Simulation summary

HSE06 hybrid DFT predicts that an interstitial O defect in the near-interface region of a SiO2/4H-SiC(11-20) stack (3.5 Å into the amorphous SiO2 from interface 1, bonded to 1 O + 1 Si at charge +1, bonded to 2 Si at charge -2) (remark: one site in one model; not converged with the cell's size; its depth differs with its charge; this method missed its lab check) has a transition level above valence band of 4H-SiC (0/-2) of 1.08 eV, a transition level below conduction band of 4H-SiC (0/-2) of 2.06 eV, a transition level above valence band of amorphous SiO2 (0/-2) of 3.41 eV and a transition level below conduction band of amorphous SiO2 (0/-2) of 4.07 eV.